We ran PBEsol + Kubo-Greenwood on randomly placed Al atoms on Ni sites in NiAl (Pm-3m) (6.1 per 100 lattice sites, or 12% of the Ni sites, atoms at rest, averaged over directions) (remark: not checked against measurements) and found that its residual electrical resistivity is 14.0 micro-ohm cm and its concentration-normalised residual resistivity of the defects is 2.3 μΩ cm per % of sites. When amorphous solid Rh$_{65}$N$_{35}$ (melt-quenched, atoms at rest) is calculated with PBEsol + Kubo-Greenwood (remark: the same calculation in r2SCAN missed its lab check on glasses; some light atoms bonded to each other; partly a metal with trapped N2 molecules; not fully relaxed; a learned potential made the glass), the residual electrical resistivity is 156 micro-ohm cm. When amorphous solid Rh$_{65}$Al$_{35}$ (melt-quenched, atoms at rest) is calculated with r2SCAN + Kubo-Greenwood on PBEsol geometries (remark: this method missed its lab check on glasses; a learned potential made the glass), the residual electrical resistivity is 138 micro-ohm cm. We ran r2SCAN + Kubo-Greenwood on PBEsol geometries on randomly located titanium vacancy defects (V_Ti) in Ti$_5$Si$_3$ (P6$_3$/mcm, No. 193) (6.2 per 100 lattice sites, or 10% of the Ti sites, atoms at rest, averaged over directions) (remark: not checked against measurements; the host has few or slow carriers, so it may be off severalfold) and found that its residual electrical resistivity is 256 micro-ohm cm and its concentration-normalised residual resistivity of the defects is 41 μΩ cm per % of sites. We ran r2SCAN + Kubo-Greenwood on PBEsol geometries on Ru randomly substituted for Rh in RhAl (Pm-3m, No. 221) (6.1 per 100 lattice sites, or 12% of the Rh sites, atoms at rest, averaged over directions) (remark: not checked against measurements; over 15% unsure, as the sampled cells differ; the extrapolation to zero broadening is over 20% unsure) and found that its residual electrical resistivity is 9.1 micro-ohm cm and its concentration-normalised residual resistivity of the defects is 1.5 μΩ cm per % of sites. We ran LDA + Kubo-Greenwood on PBEsol geometries on randomly placed interstitial O atoms in Ru (P63/mmc) (12.0 per 100 lattice sites, atoms at rest, averaged over directions) (remark: not checked against measurements) and found that its residual electrical resistivity is 76.3 micro-ohm cm and its concentration-normalised residual resistivity of the defects is 6.4 μΩ cm per % of sites. We ran r2SCAN + Kubo-Greenwood on PBEsol geometries on a random distribution of interstitial boron in Al (Fm-3m, No. 225) (12.0 per 100 lattice sites, atoms at rest, averaged over directions) (remark: not checked against measurements) and found that its residual electrical resistivity is 29.5 micro-ohm cm and its concentration-normalised residual resistivity of the defects is 2.5 μΩ cm per % of sites. When Ge randomly substituted for Si in WSi$_2$ (I4/mmm, No. 139) (12.2 per 100 lattice sites, or 18% of the Si sites, atoms at rest, averaged over directions) is calculated with PBEsol + Kubo-Greenwood (remark: not checked against measurements; the extrapolation to zero broadening is over 20% unsure; the cells have too few levels near the Fermi level for a sure extrapolation; unreliable and perhaps mostly an artifact, as the method gives even the perfect crystal a sizable resistivity; the host has few or slow carriers, so it may be off severalfold), the residual electrical resistivity is 3.0 micro-ohm cm and the concentration-normalised residual resistivity of the defects is 0.25 μΩ cm per % of sites. We ran r2SCAN + Kubo-Greenwood on PBEsol geometries on randomly located silicon vacancy defects (V_Si) in Pt$_2$Si (I4/mmm, No. 139) (6.1 per 100 lattice sites, or 18% of the Si sites, atoms at rest, averaged over directions) (remark: not checked against measurements; spin-orbit coupling, which is left out, would probably raise it; even the perfect host changes shape in PBEsol, so it may not keep this structure) and found that its residual electrical resistivity is 18.7 micro-ohm cm and its concentration-normalised residual resistivity of the defects is 3.1 μΩ cm per % of sites. When antisite mixing between the sublattices of Al$_4$Ca (I4/mmm, No. 139) (long-range order parameter 0.00, where 1 is ordered and 0 random, atoms at rest, averaged over directions) is calculated with PBEsol + Kubo-Greenwood (remark: not checked against measurements; the lattice partly rebuilt itself on relaxing; a cell changed shape, which a film might not allow), the residual electrical resistivity is 82.7 micro-ohm cm. When Ir randomly substituted for Si in IrSi (Pnma, No. 62) (3.0 per 100 lattice sites, or 6% of the Si sites, atoms at rest, averaged over directions) is calculated with LDA + Kubo-Greenwood on PBEsol geometries (remark: not checked against measurements; part may come from the host's own distortion; a cell changed shape, which a film might not allow), the residual electrical resistivity is 165 micro-ohm cm and the concentration-normalised residual resistivity of the defects is 55 μΩ cm per % of sites. When randomly located ruthenium vacancy defects (V_Ru) in RuAl (Pm-3m, No. 221) (2.8 per 100 lattice sites, or 6% of the Ru sites, atoms at rest, averaged over directions) is calculated with PBEsol + Kubo-Greenwood (remark: not checked against measurements), the residual electrical resistivity is 18.8 micro-ohm cm and the concentration-normalised residual resistivity of the defects is 6.6 μΩ cm per % of sites. We ran r2SCAN + Kubo-Greenwood on PBEsol geometries on a random distribution of interstitial carbon in Al$_3$Sc (Pm-3m, No. 221) (5.8 per 100 lattice sites, atoms at rest, averaged over directions) (remark: not checked against measurements) and found that its residual electrical resistivity is 74.2 micro-ohm cm and its concentration-normalised residual resistivity of the defects is 13 μΩ cm per % of sites. When Cu randomly substituted for Al in CuAl$_2$ (I4/mcm, No. 140) (2.9 per 100 lattice sites, or 4% of the Al sites, atoms at rest, averaged over directions) is calculated with LDA + Kubo-Greenwood on PBEsol geometries (remark: not checked against measurements), the residual electrical resistivity is 5.6 micro-ohm cm and the concentration-normalised residual resistivity of the defects is 2.0 μΩ cm per % of sites. When antisite disorder in Al3Ir (P63/mmc) (long-range order parameter 0.75, where 1 is ordered and 0 random, atoms at rest, averaged over directions) is calculated with LDA + Kubo-Greenwood on PBEsol geometries (remark: not checked against measurements; the perfect host distorts too; the lattice partly rebuilt itself on relaxing), the residual electrical resistivity is 205 micro-ohm cm. We ran LDA + Kubo-Greenwood on PBEsol geometries on randomly placed interstitial O atoms in Mo (Im-3m) (3.0 per 100 lattice sites, atoms at rest, averaged over directions) (remark: not checked against measurements) and found that its residual electrical resistivity is 21.5 micro-ohm cm and its concentration-normalised residual resistivity of the defects is 7.2 μΩ cm per % of sites. When randomly placed Si atoms on Mo sites in Mo2N (I41/amd) (6.2 per 100 lattice sites, or 9% of the Mo sites, atoms at rest, averaged over directions) is calculated with LDA + Kubo-Greenwood on PBEsol geometries (remark: not checked against measurements; the perfect host distorts too; even the perfect host changes shape in PBEsol, so it may not keep this structure; a cell changed shape, which a film might not allow), the residual electrical resistivity is 107 micro-ohm cm and the concentration-normalised residual resistivity of the defects is 17 μΩ cm per % of sites. We ran r2SCAN + Kubo-Greenwood on PBEsol geometries on antisite mixing between the sublattices of TaSi$_2$ (P6$_2$22, No. 180) (long-range order parameter 0.76, where 1 is ordered and 0 random, atoms at rest, averaged over directions) (remark: not checked against measurements) and found that its residual electrical resistivity is 187 micro-ohm cm. When a random distribution of interstitial carbon in CoSi (P2$_1$3, No. 198) (6.2 per 100 lattice sites, atoms at rest, averaged over directions) is calculated with r2SCAN + Kubo-Greenwood on PBEsol geometries (remark: not checked against measurements; unreliable and perhaps mostly an artifact, as the method gives even the perfect crystal a sizable resistivity; the host has few or slow carriers, so it may be off severalfold; the interstitials may not be on their most stable site; another site could change it twofold or more; a cell changed shape, which a film might not allow; not fully relaxed), the residual electrical resistivity is 385 micro-ohm cm and the concentration-normalised residual resistivity of the defects is 62 μΩ cm per % of sites. We ran LDA + Kubo-Greenwood on PBEsol geometries on Al randomly substituted for Nb in Al$_3$Nb (I4/mmm, No. 139) (D022 structure, 3.1 per 100 lattice sites, or 12% of the Nb sites, atoms at rest, averaged over directions) (remark: not checked against measurements; may be somewhat high, as the method gives the perfect crystal a resistivity too; the host has few or slow carriers, so it may be off severalfold) and found that its residual electrical resistivity is 282 micro-ohm cm and its concentration-normalised residual resistivity of the defects is 90 μΩ cm per % of sites. When Si randomly substituted for Ti in TiN (Fm-3m, No. 225) (2.9 per 100 lattice sites, or 6% of the Ti sites, atoms at rest, averaged over directions) is calculated with LDA + Kubo-Greenwood on PBEsol geometries (remark: not checked against measurements), the residual electrical resistivity is 28.9 micro-ohm cm and the concentration-normalised residual resistivity of the defects is 10 μΩ cm per % of sites. We ran PBEsol + Kubo-Greenwood on randomly located carbon vacancy defects (V_C) in TaC (Fm-3m, No. 225) (12.0 per 100 lattice sites, or 24% of the C sites, atoms at rest, averaged over directions) (remark: not checked against measurements) and found that its residual electrical resistivity is 147 micro-ohm cm and its concentration-normalised residual resistivity of the defects is 12 μΩ cm per % of sites. When Si randomly substituted for Rh in RhSi (P2$_1$3, No. 198) (6.2 per 100 lattice sites, or 12% of the Rh sites, atoms at rest, averaged over directions) is calculated with r2SCAN + Kubo-Greenwood on PBEsol geometries (remark: not checked against measurements; may be somewhat high, as the method gives the perfect crystal a resistivity too; the host has few or slow carriers, so it may be off severalfold; the lattice partly rebuilt itself on relaxing; a cell changed shape, which a film might not allow; not fully relaxed), the residual electrical resistivity is 287 micro-ohm cm and the concentration-normalised residual resistivity of the defects is 46 μΩ cm per % of sites. When randomly located titanium vacancy defects (V_Ti) in TiSi (Pnma, No. 62) (3.1 per 100 lattice sites, or 6% of the Ti sites, atoms at rest, averaged over directions) is calculated with PBEsol + Kubo-Greenwood (remark: not checked against measurements; may be somewhat high, as the method gives the perfect crystal a resistivity too; the host has few or slow carriers, so it may be off severalfold), the residual electrical resistivity is 148 micro-ohm cm and the concentration-normalised residual resistivity of the defects is 47 μΩ cm per % of sites. When randomly located nickel vacancy defects (V_Ni) in Ni$_2$Si (Pnma, No. 62) (3.1 per 100 lattice sites, or 5% of the Ni sites, atoms at rest, averaged over directions) is calculated with LDA + Kubo-Greenwood on PBEsol geometries (remark: not checked against measurements; the extrapolation to zero broadening is over 20% unsure; may be somewhat high, as the method gives the perfect crystal a resistivity too), the residual electrical resistivity is 28.3 micro-ohm cm and the concentration-normalised residual resistivity of the defects is 9.1 μΩ cm per % of sites. We ran r2SCAN + Kubo-Greenwood on PBEsol geometries on Al randomly substituted for Cu in Cu (Fm-3m, No. 225) (5.8 per 100 lattice sites, atoms at rest, averaged over directions) (remark: not checked against measurements) and found that its residual electrical resistivity is 5.2 micro-ohm cm and its concentration-normalised residual resistivity of the defects is 0.90 μΩ cm per % of sites. We ran r2SCAN + Kubo-Greenwood on PBEsol geometries on randomly located nickel vacancy defects (V_Ni) in Ni$_2$Al$_3$ (P-3m1, No. 164) (12.0 per 100 lattice sites, or 30% of the Ni sites, atoms at rest, averaged over directions) (remark: not checked against measurements) and found that its residual electrical resistivity is 54.8 micro-ohm cm and its concentration-normalised residual resistivity of the defects is 4.6 μΩ cm per % of sites. When amorphous solid Ta$_{60}$Si$_{15}$N$_{25}$ (melt-quenched, atoms at rest) is calculated with LDA + Kubo-Greenwood on PBEsol geometries (remark: the same calculation in r2SCAN missed its lab check on glasses; a learned potential made the glass), the residual electrical resistivity is 187 micro-ohm cm. We ran r2SCAN + Kubo-Greenwood on PBEsol geometries on H randomly substituted for N in TaN (Fm-3m, No. 225) (5.8 per 100 lattice sites, or 12% of the N sites, atoms at rest, averaged over directions) (remark: not checked against measurements; may be somewhat high, as the method gives the perfect crystal a resistivity too; the perfect host distorts too; part may come from the host's own distortion) and found that its residual electrical resistivity is 92.7 micro-ohm cm and its concentration-normalised residual resistivity of the defects is 16 μΩ cm per % of sites. We ran r2SCAN + Kubo-Greenwood on PBEsol geometries on randomly placed interstitial O atoms in Al3Zr (I4/mmm) (D023 structure, 5.8 per 100 lattice sites, atoms at rest, averaged over directions) (remark: not checked against measurements) and found that its residual electrical resistivity is 142 micro-ohm cm and its concentration-normalised residual resistivity of the defects is 25 μΩ cm per % of sites. We ran LDA + Kubo-Greenwood on PBEsol geometries on Si randomly substituted for Ta in Ta$_2$N (P-3m1, No. 164) (12.1 per 100 lattice sites, or 18% of the Ta sites, atoms at rest, averaged over directions) (remark: not checked against measurements; the lattice partly rebuilt itself on relaxing; a cell changed shape, which a film might not allow) and found that its residual electrical resistivity is 120 micro-ohm cm and its concentration-normalised residual resistivity of the defects is 9.9 μΩ cm per % of sites. When Si randomly substituted for Ni in NiSi$_2$ (Fm-3m, No. 225) (2.9 per 100 lattice sites, or 9% of the Ni sites, atoms at rest, averaged over directions) is calculated with LDA + Kubo-Greenwood on PBEsol geometries (remark: not checked against measurements), the residual electrical resistivity is 39.1 micro-ohm cm and the concentration-normalised residual resistivity of the defects is 13 μΩ cm per % of sites.